crystal  symmetry  case  theory  remark  result
ZrNbTe₄  C2/m, No. 12  free-standing 2D crystal, layer count 1  HSEsol  -  density of states within about 0.2 eV of the Fermi level 0.424 states/eV per atom
hP12-tungsten diboride  P6₃/mmc, No. 194  Cd substituting for W (CdW), site fraction 1/16  HSE06  -  density of states within about 0.4 eV of the Fermi level 0.215 states/eV per atom
La₈As₃PSe₄  R3̄m, No. 166  neutral antisite P on the As sublattice (PAs), 32-atom supercell, referenced to the pure elements  r²SCAN+D4+SOC  doubtful: it includes the strain energy of another functional's geometry  defect formation energy -0.05 eV
CsRb₂K₂LiBi₂  R3̄m, No. 166  -  r2SCAN  -  bulk modulus 12 GPa